Computed values

formula; case; theory; remark; result
amorphous In-Ga-Zn oxide (In:Ga:Zn = 2:1:2); "O atom (bonded to 1 In, 1 Ga and 1 Zn; 3.20 Å from the defect) at an O vacancy holding one H (charge +1; as H on metal; the missing O was bonded to 2 Ga and 1 Zn; nearest metals Ga at 1.8 Å, Zn at 2.1 Å, Ga at 2.3 Å, Zn at 2.9 Å and In at 3.2 Å)"; DFT-r2SCAN; "not checked against measurements; a learned potential made the glass; without the cell's charged background, about 0.2 eV higher per unit of positive charge; with the core hole its sign may differ"; "initial-state O 1s binding-energy shift (relative to its element's mean in the defect-free film) -0.13 eV; initial-state O 1s binding-energy shift (relative to the same atom without the defect) 0.05 eV"
gaseous MoI3; -; ωB97M-V//PBE0-D3(BJ); -; energy of the broken-symmetry doublet relative to the quartet 65.8 kJ/mol
BCl3 adsorbed on hydroxylated monoclinic HfO2(-111), with 2.3 terminal OH and 2.3 bridging OH per nm²; coverage 0.76 per nm², intact; r2SCAN+rVV10; a bond of the surface opens; "deformation energy of the surface 1.67 eV; deformation energy of the adsorbate 2.43 eV; interaction energy of the deformed adsorbate and surface -6.48 eV; nonlocal dispersion term of the adsorption energy -0.44 eV; zero-point energy change on adsorption 0.03 eV; highest harmonic wavenumber of the adsorbate 1136 cm-1"
reaction Ru(cyclo[CH2CHCHCHCHCH])(PhEt)* → Ru(PhEt)* + cyclo[CH2CHCHCHCHCH]* on Ru(0001); PhEt: ethylbenzene; harmonic transition-state theory on optB88-vdW//rev-vdW-DF2; "the same calculation in rev-vdW-DF2 missed its lab check on barriers; the saddle has no imaginary mode on a rigid slab; the barrier may be far too high, as the path may not begin at the reactant's lowest pose; DFT didn't follow the whole path"; "log10 of the forward rate constant in s⁻¹ (200 °C) 2.5; log10 of the forward rate constant in s⁻¹ (300 °C) 4.3; log10 of the forward rate constant in s⁻¹ (400 °C) 5.6; log10 of the backward rate constant in s⁻¹ (300 °C, per site at unit coverages) -4.6"